Calculated properties

one zinc atom on an unsupported GaS monolayer with one sulfur vacancy on the upper side / HSE06+rVV10 on r2SCAN+rVV10 geometries (remark: not checked against measurements; a lower state that displaces an atom of the sheet isn't counted) / penetration barrier through the sheet from the most stable site 1.94 eV
a-Ga-Zn-O (cation ratio Ga:Zn = 5:1), Ga atom (bonded to 4 O at 1.82 to 1.86 Å) (the 3rd highest in coupling of 3 such), defect-free, quenched sample 1 / HSE06 on r2SCAN geometries (remark: such values missed their lab check; a learned potential made the glass) / ⁷¹Ga quadrupole coupling C_Q (eQV_zz/h) -8.3 MHz
formation of the ZrHF⁺/F⁻ ion pair in electron collisions with free ZrHF2 molecules / PBE0-D3(BJ)//ωB97X-D3(BJ) (remark: not checked against measurements) / minimum energy thermochemically required for the reaction at 0 K 10.62 eV
sulfur at the Σ11 (332)[1-10] symmetric tilt boundary of body-centered cubic Mo, one solute atom per 0.93 nm² / RPBE (remark: only its sign in r2SCAN was checked against measurements) / Rice-Wang change in work of separation per solute atom, solute at its most stable site on either fracture surface (negative if embrittling) -2.24 eV
uncovered (111) face of CoSi2 with a terminal silicon–cobalt–silicon trilayer, surface Co atom (bonded to 7 Si, and to Hf of the adsorbate; 0.6 Å below the adsorbate-free surface's top heavy atom; one of 3 alike) beside reacted HfCl4 (split into Cl3Hf (on Co and Si) and Cl (on Co and Si)), coverage 0.91 per nm² / PBEsol ΔSCF on r2SCAN+rVV10 geometries (remark: its lab check passed, but had no case like this; other products may be lower) / Co 2p3/2 BE shift from the substrate signal -0.11 eV
an adlayer of CH on Si-terminated MnP-type RhSi(011) (axes b < a < c), 1.58 nm² cell / r2SCAN+rVV10//rev-vdW-DF2 (remark: not checked against measurements; the surface itself rearranges) / average formation energy per adsorbate at a coverage of 12.0 nm⁻², relative to gas-phase CH4 and H2 2.21 eV / average formation energy per adsorbate at a coverage of 12.6 nm⁻², relative to gas-phase CH4 and H2 2.32 eV
gaseous SnF4(PMe3), name: tetrafluoro(trimethylphosphine)tin / ωB97X-D3(BJ) / stockholder (Hirshfeld) charge on Sn 0.70 e / least positive Hirshfeld partial charge among the fluorine atoms -0.31 e / most positive stockholder (Hirshfeld) charge of any F atom -0.29 e / Hirshfeld charge on the trimethylphosphine ligand 0.51 e
fragmentation of gaseous SbF2Cl⁺ to SbF2⁺ and a neutral Cl atom / ωB97M-V//ωB97X-D3(BJ) (remark: not checked against measurements) / ΔE_diss(0 K) 0.98 eV
W2C (P-31m), vacancy-mediated migration of Al, on W's site, paired with a vacancy of W / DFT-r2SCAN / net Bader charge of the Al atom in the transition state 2.23 e / local magnetic moment on Al in the transition state 0.0 μB / transition-state relaxation volume -5.4 Å^3 / closest Al-C contact in the saddle-point configuration 2.05 Å / closest Al-W contact in the saddle-point configuration 2.63 Å
SiO2(101) (α-cristobalite, single SiOH: 4.9 nm⁻²), C atom (in C6H19AlN3; bonded to 3 H and N; C-N 1.48 Å; one of 2 alike) of reacted Al(NMe2)3 (turned into C6H19AlN3 (with H from the slab, on O)), coverage 0.61 per nm² / r2SCAN on r2SCAN+rVV10 geometries (remark: other products may be lower) / ground-state QTAIM charge of C 0.27 e / QTAIM charge of C in the presence of the core hole, including the hole's charge -0.81 e / gain in QTAIM electron population of the adsorbate due to the core hole (exaggerates the charge transfer) 0.06 / range (max − min) of C 1s shifts over like atoms in the initial-state approximation 0.37 eV
bare Ru(0001), reaction [C5H14NSi]* + Ru(dmpd)2 → dmpd* + [C5H14NSi]Ru(dmpd)* (Ru(dmpd)2 = bis(2,4-dimethylpentadienyl)ruthenium) at a full inhibitor layer of (dimethylamino)trimethylsilane (bound by SiMe3(NMe2) → SiC5H14N* + ½ H2; 1.9 per nm²), 1.57 nm² cell, gas at 10 Pa / transition-state theory on rev-vdW-DF2//r2SCAN+rVV10 (remark: not checked against measurements; from a constrained structure, not a true saddle; the final products' energy is unknown; with estimated vibrations) / log10 of the net rate per site in s⁻¹ at 150 °C, ignoring competing reactions -40.7 / log10 of the net rate per site in s⁻¹ at 250 °C, ignoring competing reactions -33.5 / log10 of the net rate per site in s⁻¹ at 350 °C, ignoring competing reactions -28.5
amorphous HfO2 with 6.7 OH/nm², reaction Hf(NEtMe)4 → HfC12H32N4(H)* (in which the surface's O-H bond parts, with what it took from the surface in brackets; Hf(NEtMe)4 = tetrakis(ethylmethylamido)hafnium) at a full inhibitor layer of (dimethylamino)trimethylsilane (bound by SiMe3(NMe2) + H* → SiC3H9* + C2H7N; 2.5 per nm²), 1.19 nm² cell, gas at 10 Pa / transition-state theory on rev-vdW-DF2//r2SCAN+rVV10 (remark: not checked against measurements; a product has no bond to the surface, and might desorb; an unconfirmed saddle; one patch of a glass that a learned potential made; the product can fall back, so it assumes a further step that takes 1 s; with estimated vibrations) / log10 of the net rate per site in s⁻¹ at 150 °C, ignoring competing reactions -16.1 / log10 of the net rate per site in s⁻¹ at 250 °C, ignoring competing reactions -16.9 / log10 of the net rate per site in s⁻¹ at 350 °C, ignoring competing reactions -17.4